{"compound": "Cu2MnV3(PO4)6", "space_group": "P1", "method": "r²SCAN+U", "states at the Fermi level [per eV per atom]": 0.25}
{"compound": "ScNiPd", "space_group": "#12", "method": "r2SCAN", "states at the Fermi level [per eV per atom]": 0.40}
{"compound": "NdMn4Al8", "space_group": "I4/mmm", "method": "r2SCAN", "states at the Fermi level [per eV per atom]": 0.32}
{"compound": "BaMg6Ga2", "space_group": "#123", "method": "r2SCAN", "states at the Fermi level [per eV per atom]": 0.37}
{"compound": "Sc2NiAg", "space_group": "#123", "method": "r2SCAN", "states at the Fermi level [per eV per atom]": 0.72}
{"compound": "RhIrPd", "space_group": "P-3m1", "method": "r2SCAN", "states at the Fermi level [per eV per atom]": 1.34}
{"compound": "Yb2Pt", "space_group": "#62", "method": "r2SCAN", "states at the Fermi level [per eV per atom]": 0.68}
{"compound": "Y3Mg3IrPdCu", "space_group": "#174", "method": "r2SCAN", "states at the Fermi level [per eV per atom]": 0.73}
{"compound": "CuAu5Ge", "space_group": "#15", "method": "r2SCAN", "states at the Fermi level [per eV per atom]": 0.30}
{"compound": "La3HfSb5", "space_group": "#193", "method": "r²SCAN+rVV10", "states at the Fermi level [per eV per atom]": 0.31}
{"compound": "Sm2Co17H3", "space_group": "#166", "method": "r2SCAN", "states at the Fermi level [per eV per atom]": 0.74}
{"compound": "Hf5CN4", "space_group": "#166", "method": "r2SCAN", "states at the Fermi level [per eV per atom]": 0.27}
{"compound": "La4OsPtBr2", "space_group": "P2/m", "method": "r²SCAN+rVV10", "states at the Fermi level [per eV per atom]": 0.32}
{"compound": "CaIn3Sn2", "space_group": "#65", "method": "r2SCAN", "states at the Fermi level [per eV per atom]": 0.54}
{"compound": "Pd2Pt3Cu2", "space_group": "#12", "method": "r2SCAN", "states at the Fermi level [per eV per atom]": 0.96}
{"compound": "Y3RuIn", "space_group": "#69", "method": "r2SCAN", "states at the Fermi level [per eV per atom]": 0.49}
{"compound": "U2Co3Al9", "space_group": "#63", "method": "r2SCAN", "states at the Fermi level [per eV per atom]": 0.35}
{"compound": "La2AuIn", "space_group": "#123", "method": "r2SCAN", "states at the Fermi level [per eV per atom]": 0.78}
{"compound": "Mg3CuAg2In3", "space_group": "P-62m", "method": "r2SCAN", "states at the Fermi level [per eV per atom]": 0.29}
{"compound": "La5Rh2Bi", "space_group": "I4/mcm", "method": "r2SCAN", "states at the Fermi level [per eV per atom]": 0.74}
{"compound": "YAg2Sb2", "space_group": "#63", "method": "r2SCAN", "states at the Fermi level [per eV per atom]": 0.28}
{"compound": "BaNb5O13", "space_group": "#57", "method": "r2SCAN", "states at the Fermi level [per eV per atom]": 0.12}
{"compound": "Sr2Ir3AuGe4", "space_group": "P-4m2", "method": "r2SCAN", "states at the Fermi level [per eV per atom]": 0.59}
{"compound": "ScNiGe2", "space_group": "#166", "method": "r2SCAN", "states at the Fermi level [per eV per atom]": 0.36}